{"formula": "As4La2Rh3Sc", "sg": "P-4m2", "xc": "r2SCAN", "mean Bader atomic volume of lanthanum [Å3]": 21.6, "mean Bader atomic volume of scandium [Å3]": 11.5, "mean Bader atomic volume of rhodium [Å3]": 20.0, "mean Bader atomic volume of arsenic [Å3]": 20.7}
{"formula": "C15H13Br2CoN5S", "sg": "P-1", "xc": "r2SCAN+rVV10", "mean Bader atomic volume of cobalt [Å3]": 12.5, "mean Bader atomic volume of carbon [Å3]": 10.8, "mean Bader atomic volume of nitrogen [Å3]": 13.1, "mean Bader atomic volume of hydrogen [Å3]": 6.5, "mean Bader atomic volume of sulfur [Å3]": 28.6, "mean Bader atomic volume of bromine [Å3]": 39.6}
{"formula": "CuHf2Ni2", "sg": "Immm", "xc": "r2SCAN", "mean Bader atomic volume of hafnium [Å3]": 14.5, "mean Bader atomic volume of nickel [Å3]": 15.9, "mean Bader atomic volume of copper [Å3]": 14.5}
{"formula": "Ir3Si5U2", "sg": "Ibam", "xc": "r2SCAN", "mean Bader atomic volume of uranium [Å3]": 19.6, "mean Bader atomic volume of iridium [Å3]": 22.2, "mean Bader atomic volume of silicon [Å3]": 12.4}
{"formula": "AuGa2Rh3", "sg": "P4/mmm", "xc": "r2SCAN", "mean Bader atomic volume of rhodium [Å3]": 15.7, "mean Bader atomic volume of gold [Å3]": 17.7, "mean Bader atomic volume of gallium [Å3]": 10.4}
{"formula": "ScPd6Zn", "sg": "P4/mmm", "xc": "r2SCAN", "mean Bader atomic volume of scandium [Å3]": 9.7, "mean Bader atomic volume of palladium [Å3]": 16.6, "mean Bader atomic volume of zinc [Å3]": 11.5}
{"formula": "ZrNiPdGa", "sg": "F-43m", "xc": "r2SCAN", "mean Bader atomic volume of zirconium [Å3]": 12.9, "mean Bader atomic volume of nickel [Å3]": 14.9, "mean Bader atomic volume of palladium [Å3]": 18.6, "mean Bader atomic volume of gallium [Å3]": 14.8}
{"formula": "AuZn", "sg": "I41/amd", "xc": "r2SCAN", "mean Bader atomic volume of gold [Å3]": 19.5, "mean Bader atomic volume of zinc [Å3]": 11.8}
{"formula": "ScTi3", "sg": "P63/mmc", "xc": "r2SCAN", "mean Bader atomic volume of scandium [Å3]": 12.9, "mean Bader atomic volume of titanium [Å3]": 20.8}
{"formula": "Ir7Si", "sg": "Fm-3m", "xc": "r2SCAN", "mean Bader atomic volume of iridium [Å3]": 14.6, "mean Bader atomic volume of silicon [Å3]": 9.7}
{"formula": "Br4KMnTl", "sg": "P21/m", "xc": "r2SCAN+U+rVV10", "mean Bader atomic volume of potassium [Å3]": 21.9, "mean Bader atomic volume of thallium [Å3]": 32.3, "mean Bader atomic volume of manganese [Å3]": 14.6, "mean Bader atomic volume of bromine [Å3]": 40.8}
{"formula": "CNb4P2", "sg": "P-62m", "xc": "r2SCAN", "mean Bader atomic volume of niobium [Å3]": 13.5, "mean Bader atomic volume of carbon [Å3]": 11.5, "mean Bader atomic volume of phosphorus [Å3]": 18.2}
{"formula": "BiFe2O6Sn", "sg": "P1", "xc": "r2SCAN+U", "mean Bader atomic volume of bismuth [Å3]": 17.1, "mean Bader atomic volume of iron [Å3]": 8.9, "mean Bader atomic volume of tin [Å3]": 10.6, "mean Bader atomic volume of oxygen [Å3]": 12.9}
{"formula": "BiLa12Ru6", "sg": "Im-3", "xc": "r2SCAN", "mean Bader atomic volume of lanthanum [Å3]": 27.9, "mean Bader atomic volume of ruthenium [Å3]": 26.8, "mean Bader atomic volume of bismuth [Å3]": 51.9}
{"formula": "Co5Cr2Ir", "sg": "Amm2", "xc": "r2SCAN", "mean Bader atomic volume of chromium [Å3]": 9.8, "mean Bader atomic volume of cobalt [Å3]": 11.3, "mean Bader atomic volume of iridium [Å3]": 17.3}
{"formula": "AuBaGeMg2", "sg": "I4mm", "xc": "r2SCAN", "mean Bader atomic volume of barium [Å3]": 27.6, "mean Bader atomic volume of magnesium [Å3]": 8.0, "mean Bader atomic volume of gold [Å3]": 41.3, "mean Bader atomic volume of germanium [Å3]": 39.7}
{"formula": "Bi4O12Ti3", "sg": "Cc", "xc": "r2SCAN", "mean Bader atomic volume of bismuth [Å3]": 17.6, "mean Bader atomic volume of titanium [Å3]": 7.1, "mean Bader atomic volume of oxygen [Å3]": 12.7}
{"formula": "WPd14Cu", "sg": "P4/mmm", "xc": "r2SCAN", "mean Bader atomic volume of tungsten [Å3]": 13.4, "mean Bader atomic volume of palladium [Å3]": 15.1, "mean Bader atomic volume of copper [Å3]": 11.2}
{"formula": "Ba(NO2)2·H2O", "sg": "P65", "xc": "r2SCAN", "mean Bader atomic volume of barium [Å3]": 24.1, "mean Bader atomic volume of nitrogen [Å3]": 11.0, "mean Bader atomic volume of hydrogen [Å3]": 2.0, "mean Bader atomic volume of oxygen [Å3]": 15.5}
{"formula": "In2IrPd3Y2", "sg": "P3m1", "xc": "r2SCAN", "mean Bader atomic volume of yttrium [Å3]": 15.2, "mean Bader atomic volume of iridium [Å3]": 25.0, "mean Bader atomic volume of palladium [Å3]": 21.9, "mean Bader atomic volume of indium [Å3]": 19.7}
{"formula": "In4La5Mg4", "sg": "I4/m", "xc": "r2SCAN", "mean Bader atomic volume of lanthanum [Å3]": 29.7, "mean Bader atomic volume of magnesium [Å3]": 12.0, "mean Bader atomic volume of indium [Å3]": 47.9}
{"formula": "Al2Co3Ga2", "sg": "R-3m", "xc": "r2SCAN", "mean Bader atomic volume of cobalt [Å3]": 16.3, "mean Bader atomic volume of gallium [Å3]": 14.8, "mean Bader atomic volume of aluminum [Å3]": 5.9}
{"formula": "U3Si", "sg": "Pm-3m", "xc": "r2SCAN", "mean Bader atomic volume of uranium [Å3]": 19.7, "mean Bader atomic volume of silicon [Å3]": 17.5}
{"formula": "La3P", "sg": "Pnma", "xc": "r2SCAN+rVV10", "mean Bader atomic volume of lanthanum [Å3]": 29.5, "mean Bader atomic volume of phosphorus [Å3]": 28.7}
{"formula": "Br8KPb2Y", "sg": "P2/m", "xc": "r2SCAN+rVV10", "mean Bader atomic volume of potassium [Å3]": 21.1, "mean Bader atomic volume of lead [Å3]": 25.9, "mean Bader atomic volume of yttrium [Å3]": 14.9, "mean Bader atomic volume of bromine [Å3]": 41.5}
{"formula": "TeBrO3F5", "sg": "P21/c", "xc": "r2SCAN+rVV10", "mean Bader atomic volume of tellurium [Å3]": 7.8, "mean Bader atomic volume of bromine [Å3]": 13.6, "mean Bader atomic volume of oxygen [Å3]": 15.3, "mean Bader atomic volume of fluorine [Å3]": 15.4}
{"formula": "MgZnBr4", "sg": "C2/m", "xc": "r2SCAN+rVV10", "mean Bader atomic volume of magnesium [Å3]": 5.8, "mean Bader atomic volume of zinc [Å3]": 11.4, "mean Bader atomic volume of bromine [Å3]": 34.2}
{"formula": "HI2N3Sr6", "sg": "P-3m1", "xc": "r2SCAN+rVV10", "mean Bader atomic volume of strontium [Å3]": 19.7, "mean Bader atomic volume of nitrogen [Å3]": 23.1, "mean Bader atomic volume of hydrogen [Å3]": 17.4, "mean Bader atomic volume of iodine [Å3]": 42.5}
{"formula": "C24H16Cd2N14O6", "sg": "P-1", "xc": "r2SCAN+rVV10", "mean Bader atomic volume of cadmium [Å3]": 14.6, "mean Bader atomic volume of carbon [Å3]": 9.9, "mean Bader atomic volume of oxygen [Å3]": 16.4, "mean Bader atomic volume of nitrogen [Å3]": 13.0, "mean Bader atomic volume of hydrogen [Å3]": 5.9}
{"formula": "In3PtRhTi3", "sg": "P-6", "xc": "r2SCAN", "mean Bader atomic volume of titanium [Å3]": 10.9, "mean Bader atomic volume of rhodium [Å3]": 21.3, "mean Bader atomic volume of platinum [Å3]": 23.3, "mean Bader atomic volume of indium [Å3]": 21.8}
{"formula": "Ge3TaTi4", "sg": "I4/mcm", "xc": "r2SCAN", "mean Bader atomic volume of titanium [Å3]": 11.6, "mean Bader atomic volume of tantalum [Å3]": 17.1, "mean Bader atomic volume of germanium [Å3]": 21.8}
{"formula": "NaSrPaO4", "sg": "Imma", "xc": "r2SCAN", "mean Bader atomic volume of sodium [Å3]": 11.1, "mean Bader atomic volume of strontium [Å3]": 17.7, "mean Bader atomic volume of protactinium [Å3]": 16.7, "mean Bader atomic volume of oxygen [Å3]": 20.1}